DFT results

A surface Hf atom (bonded to 6 O, and to N of the adsorbate; 1.7 Å below the adsorbate-free surface's top heavy atom; one of 2 alike) beside the adsorbed product of the step O-Hf(NMe2)3* → O-Hf(NMe2)(NMeCH2)* + HNMe2 (earlier: Hf(NMe2)4 binds at O-H and loses NMe2 as HNMe2) on hydroxylated m-HfO$_{2}$(-111) with terminal and bridging OH coverages of 2.3 and 2.3 nm⁻² (coverage 0.76 per nm²) was studied in r2SCAN on r2SCAN+rVV10 geometries (remark: the product may have lower forms), where its ground-state partial charge on Hf from Bader analysis equals 2.63 e, its Hf Bader charge (core-hole state, incl. hole charge) equals 2.72 e and its full span of initial-state Hf 4f7/2 XPS shifts within the set of like atoms (highest − lowest) equals 0.25 eV.